Calculations on Ge3TeSe2 (space group Pnma) (temperature: 600, bands: hse06, carriers: electrons, doping: 19) with perturbation theory (r2SCAN) yield an ε∞ used in AMSET of 14.1.

With perturbation theory (r2SCAN), we obtain for ZnInSbTe (space group Pca21) (temperature: 600, bands: hse06, carriers: holes, doping: 19) an ε∞ used in AMSET of 10.4.

Calculations on AgZn2BO4 (space group I-42m) with perturbation theory (r2SCAN) yield an ε∞ used in AMSET of 4.3.

Calculations on SnSb2Te4 (space group P63mc) (temperature: 600, bands: hse06, carriers: holes, doping: 19) with perturbation theory (r2SCAN) yield an ε∞ used in AMSET of 36.3.